- tetragonal Ba$_2$ZrSnO$_6$ (barium zirconium tin oxide) in No. 123, at 8 GPa: LDA elastic constant C$_{33}$ 402.4 GPa, elastic constant C$_{44}$ 98.03 GPa, Poisson's ratio (Voigt–Reuss–Hill average) 0.267, longitudinal sound speed in the polycrystalline material 7.067 km s⁻¹, polycrystalline transverse sound velocity 3.986 km s⁻¹, Debye temperature from elastic constants 555.5 K
- GeSe, 2D form, +1% uniaxial strain in its plane, at right angles to a shortest lattice vector: r²SCAN CBM depth below vacuum 3.3 eV
- trigonal MoSSe in No. 164: vdW-DF-cx computed direct band gap 1.568 eV
- HfZrO4 in Cmmm, +3% uniaxial strain along [001]: GGA-PBE cell volume per atom 13 Å³ per atom
- BaSrZr2O6 in Amm2, +4.5% biaxial strain in the (001) plane: GGA-PBEsol average electron effective mass 0.48 m_e
- trigonal AuNiBi$_2$ intermetallic in No. 164, on the lattice of PdNiBi2: RPBE average DOS within approximately ±0.2 eV of the Fermi level 0.422 states/eV per atom, mean magnitude of the group velocity on the Fermi surface 6.912 10⁵ m/s
- hexagonal Ti$_3$Co$_3$Ge$_2$Si in No. 174: r²SCAN average DOS within approximately ±0.2 eV of the Fermi level 0.692 states/eV per atom
- tetragonal NaPb intermetallic in No. 123: r²SCAN (remark: doubtful) mean magnitude of the group velocity on the Fermi surface 11.09 10⁵ m/s
- monoclinic W$_3$MoSe$_3$Te$_5$ in No. 6, +1.6% uniaxial strain along [010], other dimensions held: LDA average DOS within approximately ±0.4 eV of the Fermi level 0.288 states/eV per atom
- monoclinic In$_3$Al$_2$As$_5$ (indium aluminum arsenide) in No. 8, -1.5% biaxial strain in the (001) plane: GGA-PBEsol cell volume per atom 25 Å³ per atom
- cubic Mg$_2$SiO$_4$ in No. 227: GGA-PBEsol E$_f$ -2.9 eV atom⁻¹; vs experimental value: formation enthalpy -3.18 eV/atom (spinel, 298 K)
- YScN2 in P3m1: MACE-MPA-0 (machine-learned potential) (remark: without LO-TO splitting) ω$_{max}$(Γ) 603 cm^-1
- trigonal In$_2$B$_5$AlN$_8$ in No. 156: PET-MAD-S 1.6 (machine-learned potential) compression modulus 240 GPa
- orthorhombic HfTi$_3$Si$_4$ (hafnium titanium silicide) in No. 47: GGA-PBE (remark: doubtful: it includes the strain energy of another functional's geometry) E$_f$ -0.5 eV atom⁻¹
- trigonal Cr$_4$MoCAs$_4$ in No. 156: PET-OMat-S (machine-learned potential) shear modulus (VRH average) 96.97 GPa, polycrystalline Young's modulus (Hill) 243.2 GPa, elastic constant C$_{11}$ 247.8 GPa, elastic constant C$_{12}$ 79.92 GPa, elastic constant C$_{13}$ 140.9 GPa, elastic constant C$_{33}$ 296.5 GPa
- orthorhombic Pb$_2$ZrTiO$_6$ (lead zirconium titanium oxide) in No. 25, +1.5% biaxial strain in the (010) plane, other dimensions held: LDA+U elastic strain energy 5.595 meV atom⁻¹, avg. in-plane stress (+ = tension) 4.355 GPa